First-principles data

PBE predicts that Fe3CoB2 (space group Fmm2) (subjected to +1.6% equibiaxial strain parallel to (010), a {110} plane of the underlying tetragonal lattice) has a density of states within about 0.4 eV of the Fermi level of 0.803 states/eV per atom, a spin polarisation near the Fermi level of -13.19 % and a largest spin moment on one atom of 1.757 μB.
PBE predicts that a neutral Al antisite on the Ni site (Al_Ni) in RuNiAl3 (space group I4mm) (calculated in a cell of 25 atoms) has a density of states within about 0.4 eV of the Fermi level of 0.220 states/eV per atom.
PBE gives a neutral vacancy on the Si sublattice (V_Si) (next to 5 Ge and 5 W) in W2MoGe2Si4 (space group Cm) (calculated in a cell of 27 atoms) a density of states within about 0.4 eV of the Fermi level of 0.350 states/eV per atom.
r2SCAN predicts that Fe6PtPd (space group P4/mmm) has a density of states within about 0.4 eV of the Fermi level of 0.868 states/eV per atom, a spin polarisation near the Fermi level of -70.86 % and a largest spin moment on one atom of 2.970 μB.